DFT results

- clean (2×2)-reconstructed InN(0001) with indium adatoms, neutral Zn atom on In's site, periodic surface cell, 1.30 nm²: RPBE//r2SCAN+rVV10 (remark: r2SCAN+rVV10 missed its lab check; includes a rearrangement of the surface; the polar slab has an unscreened field; the reference's carrier lies at the surface, so it depends on that one's depth) segregation energy from the fifth atomic layer to the top atomic layer (a site that bears an adatom) (negative if favourable) -1.01 eV
- clean InN(0001)-2×2 with In adatoms, neutral Be atom on In's site, 1.30 nm² cell: RPBE//r2SCAN+rVV10 (remark: r2SCAN+rVV10 missed its lab check; its electronic state is in doubt; the polar slab has an unscreened field; the reference's carrier lies at the surface, so it depends on that one's depth) segregation energy from the fifth atomic layer to the top atomic layer (a site that bears an adatom) (negative if favourable) -1.25 eV, segregation energy from the fifth atomic layer to the top atomic layer (a threefold site) (negative if favourable) -1.21 eV, segregation energy from the fifth atomic layer to the third atomic layer (negative if favourable) -0.27 eV